DFT results

Calculations on Ge2Si5C (space group Pmm2) with PBEsol yield a formation energy from the elements of 0.18 eV/atom. Calculations on Ag2LuGaSe2Te2 (space group C2) with r2SCAN yield a lowest q = 0 optical phonon frequency ν_opt (minus sign if imaginary) of 19.67 cm-1.